Simulation summary

Compound & System & Functional & Remark & Initial-state component of the gallium 2p XPS chemical shift, referenced to the defect-free host [eV] \\
\hline
gallium(III) arsenide & v_As–N_As center, charge +3, atom: Ga with 1 N at 1.97 Å and 2 As at 2.45 Å, 2.0 Å from the defect & r2SCAN ΔSCF & such values missed their lab check, which had only other elements; one k-point can split like atoms by about 0.3 eV & 1.38 \\